compound	case	functional	remark	energy relative to AbBcA BaAcB stacking [meV per unit cell]	interlayer spacing between the facing atomic planes [Å]	electrostatic potential step (vacuum above minus below) [mV]
bilayer of α-In2Se3-type Al2Se3 (fourfold side down) with its upper layer shifted 7/12 of the cell's long diagonal from AbBcA AcCbA stacking	sites lettered from the bottom, anions in capitals, AbBcA BaAcB is at 1/3	r2SCAN+rVV10	not checked against measurements; rough, as the gap is nearly or fully closed	9.35	3.419	-3815.0